Simulation summary

With r2SCAN+rVV10, we obtain for a free-standing (001) film of 6 cation layers cut from monoclinic (P21/c) HfO2 (2×1 cell, bare, doped with 2 Dy for Hf and 1 O vacancy per 53 Å² cell, dopants in the second cation layer) (remark: this method missed its lab check; includes a lasting rearrangement of the host) a segregation energy from the film's middle (negative if favorable) of -0.344 eV per Dy.